Simulation summary

SrCu2O2 [I41/amd]
functional: HSE03
calculated band gap: 2.99 eV
experimental value: band gap = 3.3 eV (298 K)

HfSc$_{3}$Ir$_{2}$ [Fmm2], keeping the HfSc$_{3}$Co$_{2}$ lattice
functional: hybrid DFT (HSE06)
calculated band gap: 0.00 eV

delta-Al$_{3}$Ni$_{2}$
functional: GAM
calculated band gap: 0.00 eV

TaAs [P-62m]
functional: hybrid DFT (HSE06)
calculated band gap: 0.00 eV

AgInSeTe [R3m]
functional: DFT-LDA
calculated band gap: 0.00 eV

CaRhP [P6$_{3}$/mmc]
functional: MS-B86bl
calculated band gap: 0.00 eV

wurtzite ZnO [P6$_{3}$mc], sheared by +3.6% between the [1-100] and [11-20] axes
functional: DFT (r2SCAN)
calculated band gap: 1.18 eV
experimental value: unstrained ZnO (P63mc): band gap = 3.3 eV (298 K)

CsBeAs [P4/nmm]
functional: DD-RSH-CAM+SOC
calculated band gap: 1.28 eV

PH$_{2}$F$_{3}$ [Cmcm]
functional: RS-DDH
calculated band gap: 11.75 eV

Sc2Br4ICl [Cm]
functional: HSE06+D3
calculated band gap: 3.84 eV

K$_{3}$RbBeP$_{2}$ [R3m]
functional: r2SCAN0
calculated band gap: 2.66 eV

WRuAl [I4mm]
functional: DFT (PBEsol)
calculated band gap: 0.00 eV